Computed values

Compound; Symmetry; Method; Remark; E_f [eV/atom]
Cu2ScGaO4; P312; WC; doubtful: it includes the strain energy of another functional's geometry; -1.89
Pb3Ti2SnO9; P4mm; DFT (PBE); doubtful: it includes the strain energy of another functional's geometry; -1.96